First-principles data

ωB97M-V/SMD//B3LYP-D4 predicts that the first intermediate in the aqueous cleavage of the Si-Si bond of SiF-Si at a corner of a ten-atom cage cut from silicon and capped with H, as on a (111) face (a cluster model of silicon) by HF2⁻ (3 further explicit waters, etchant at 1 mol/L, associative path; at this point: adduct) has a Wiberg bond order (WBO) of the silicon–silicon bond to the leaving group of 0.93, an IAO atomic charge at the Si centre of 0.82 e and a partial charge on the leaving silicon from intrinsic atomic orbital analysis of 0.16 e.